With DFT (PBE), we obtain for half-Heusler PdMgSb a crystallographic density D_x of 6.54 g/cm3, a signed distance to the hull of all other phases (positive above) of -111 meV/atom, a cohesive energy E_c of 3.25 eV per atom and a DOS(E_F) of 0.43 per eV per atom.

Calculations on Ir2SrGe2 (I4/mmm) with r2SCAN meta-GGA yield a crystallographic density D_x of 10.77 g/cm3, a signed distance to the hull of all other phases (positive above) of -108 meV/atom, a cohesive energy E_c of 5.48 eV per atom and a DOS(E_F) of 0.23 per eV per atom.

Calculations on NaCaSbTe3 (P3m1) with r2SCAN meta-GGA yield a crystallographic density D_x of 4.83 g/cm3 and a cohesive energy E_c of 3.04 eV per atom.

With r2SCAN meta-GGA, we obtain for NiLiAs (Pnma) a crystallographic density D_x of 5.29 g/cm3, a signed distance to the hull of all other phases (positive above) of 188 meV/atom, a cohesive energy E_c of 3.43 eV per atom and a DOS(E_F) of 0.62 per eV per atom.

With r2SCAN meta-GGA, we obtain for PbPo6Te2 (R-3) a crystallographic density D_x of 8.78 g/cm3, a signed distance to the hull of all other phases (positive above) of 111 meV/atom, a cohesive energy E_c of 2.29 eV per atom and a DOS(E_F) of 0.55 per eV per atom.

Calculations on NbIrO2Cl4 (C2/m) with r2SCAN+rVV10 yield a crystallographic density D_x of 4.99 g/cm3, a signed distance to the hull of all other phases (positive above) of 213 meV/atom and a cohesive energy E_c of 4.60 eV per atom.

Calculations on GaAsH2Cl2 (Imm2) with r2SCAN+D4 yield a crystallographic density D_x of 2.85 g/cm3 and a signed distance to the hull of all other phases (positive above) of 5 meV/atom.

Calculations on Au4Sc (P21/m) with r2SCAN meta-GGA yield a crystallographic density D_x of 15.50 g/cm3, a cohesive energy E_c of 4.08 eV per atom and a DOS(E_F) of 0.319 per eV per atom.